DFT results

With GGA-PBEsol, we obtain for rhombohedral Ru4Ge3Sn (space group R3, rhombohedral) an E_f of -0.23 eV/atom. Calculations on hexagonal AlB2P3 (space group P-6m2, hexagonal) with MACE-MPA-0 (machine-learned potential) (remark: doubtful: it includes the strain energy of another functional's geometry) yield an E_f of 0.01 eV/atom. Calculations on tetragonal Zn4SSeTe2 (space group P4/mmm, tetragonal) with SevenNet-l3i5 (machine-learned potential) yield an E_f of -0.27 eV/atom. With r²SCAN, we obtain for orthorhombic CuScKO3 (space group Imm2, orthorhombic) an E_f of -1.95 eV/atom. Calculations on trigonal Ca6As3Br2Cl (space group P31m, trigonal) with PBE+D3(BJ) yield an E_f of -1.64 eV/atom. Calculations on orthorhombic Ta2S5 (space group Pbam, orthorhombic) with GGA-PBEsol yield an E_f of -0.65 eV/atom. With DFT-LDA, we obtain for orthorhombic GaB5N4P2 (space group Amm2, orthorhombic) (remark: doubtful: it includes the strain energy of another functional's geometry) an E_f of -0.50 eV/atom. With PET-OMAD-S (machine-learned potential), we obtain for trigonal Sc2YN3 (space group P-3m1, trigonal) an E_f of -1.98 eV/atom. With GGA-PBE, we obtain for monoclinic Hg2BaSi2Se7 (space group Pc, monoclinic) (remark: doubtful: it includes the strain energy of another functional's geometry) an E_f of -0.57 eV/atom. Calculations on BaCoP (space group P213) with GGA-PBE yield an E_f of -0.70 eV/atom. With SCAN, we obtain for tetragonal VTiSr2O6 (space group P4/mmm, tetragonal) (remark: doubtful: it includes the strain energy of another functional's geometry) an E_f of -3.31 eV/atom. Calculations on tetragonal WSi2 (space group I4/mmm) with r²SCAN (remark: doubtful: it includes the strain energy of another functional's geometry) yield an E_f of -0.31 eV/atom. In the lab, WSi2 (I4/mmm) shows a formation enthalpy of -22 kcal/mol (C11 tetragonal). With PBE+U, we obtain for monoclinic Cr6Cs2O13 (space group C2/m, monoclinic) an E_f of -1.97 eV/atom. With PET-OMat-S (machine-learned potential), we obtain for monoclinic MoCoS2Se2 (space group Cm, monoclinic) (remark: doubtful: it includes the strain energy of another functional's geometry) an E_f of -0.40 eV/atom. Calculations on tetragonal ZnCdS2 (space group P-4m2, tetragonal) with DFT-LDA yield an E_f of -0.77 eV/atom. Calculations on tetragonal Sn5Li2 (space group P4/mbm, tetragonal) with PET-OMAD-S (machine-learned potential) yield an E_f of -0.24 eV/atom. Calculations on rhombohedral AgSbV2O6 (space group R3, rhombohedral) with GGA-PBE yield an E_f of -1.71 eV/atom. With MACE-MPA-0 (machine-learned potential), we obtain for tetragonal BaMnPBi (space group I4/mmm, tetragonal) (remark: not the ground state) an E_f of -0.54 eV/atom. Calculations on H4NBr phase IV with DFT-LDA yield an E_f of -0.80 eV/atom. In experiments on H4NBr (solid, Pm-3m), the formation enthalpy is -270.3 kJ/mol (298 K). With DFT-LDA, we obtain for trigonal PbHgSSe (space group P3m1, trigonal) (remark: doubtful: it includes the strain energy of another functional's geometry) an E_f of -0.23 eV/atom. Calculations on rhombohedral SbAlNP (space group R3m, rhombohedral) with GGA-PBEsol yield an E_f of -0.28 eV/atom. Calculations on rock salt tin monoselenide with r²SCAN yield an E_f of -0.41 eV/atom. Experimentally, SnSe (Pnma) has a formation enthalpy of -88.6 kJ/mol. With GGA-PBE, we obtain for tetragonal MnHfBa2O6 (space group P4/mmm, tetragonal) (remark: not the ground state) an E_f of -2.74 eV/atom. With r²SCAN, we obtain for rhombohedral Nb3ZrC4 (space group R-3m, rhombohedral) an E_f of -0.80 eV/atom.